Calculated properties

Task: estimate the r²SCAN+U result for SrAlCr$_2$O$_8$ (#8).
Answer: ρλ product along the least favorable axis 371 ×10⁻¹⁶ Ω m² and transport spin polarisation 100 %

Q: What does r2SCAN give for SrLa$_3$Ga$_2$ (#26)?
A: The ρλ product along the least favorable axis is 90.5 ×10⁻¹⁶ Ω m² and the transport spin polarisation is 79 %.

Q: What does r2SCAN give for Y$_4$ZrCu$_5$ (#123)?
A: The ρλ product along the least favorable axis is 23.4 ×10⁻¹⁶ Ω m² and the transport spin polarisation is -24 %.

Q: What does r2SCAN give for Ca$_4$Cu$_3$Si (#25)?
A: The ρλ product along the least favorable axis is 52.3 ×10⁻¹⁶ Ω m².

Task: estimate the r2SCAN result for Fe$_3$NiRh$_2$ (#65).
Answer: ρλ product along the least favorable axis 11.3 ×10⁻¹⁶ Ω m² and transport spin polarisation 56 %

Task: estimate the r2SCAN result for Y$_3$Ru$_2$Sn (#123).
Answer: ρλ product along the least favorable axis 18.2 ×10⁻¹⁶ Ω m²

Task: estimate the r2SCAN result for La5Al4 (C2/m).
Answer: ρλ product along the least favorable axis 34.6 ×10⁻¹⁶ Ω m²

Q: What does r2SCAN give for LaRuSi$_2$ (#11)?
A: The ρλ product along the least favorable axis is 30.8 ×10⁻¹⁶ Ω m².

Q: What does r2SCAN give for Mo2Zn2Al7 (C2/m)?
A: The ρλ product along the least favorable axis is 35.9 ×10⁻¹⁶ Ω m².

Q: What does r2SCAN give for VNiRuGa (#119)?
A: The ρλ product along the least favorable axis is 112 ×10⁻¹⁶ Ω m².

Q: What does r2SCAN give for CaNi$_4$As$_2$ (#136)?
A: The ρλ product along the least favorable axis is 16.7 ×10⁻¹⁶ Ω m².

Q: What does r2SCAN give for MgHf$_2$Au$_6$ (#12)?
A: The ρλ product along the least favorable axis is 28.0 ×10⁻¹⁶ Ω m².

Q: What does r2SCAN give for LaRu$_2$As$_2$ (#139)?
A: The ρλ product along the least favorable axis is 21.9 ×10⁻¹⁶ Ω m².

Task: estimate the r2SCAN result for RhPd4In5 (P4/mmm).
Answer: ρλ product along the least favorable axis 13.0 ×10⁻¹⁶ Ω m² and transport spin polarisation 6 %

Q: What does r2SCAN give for La$_3$RuPd (#2)?
A: The ρλ product along the least favorable axis is 30.6 ×10⁻¹⁶ Ω m².

Task: estimate the r2SCAN result for La$_2$RuIr$_3$Ge$_4$ (#115).
Answer: ρλ product along the least favorable axis 69.5 ×10⁻¹⁶ Ω m²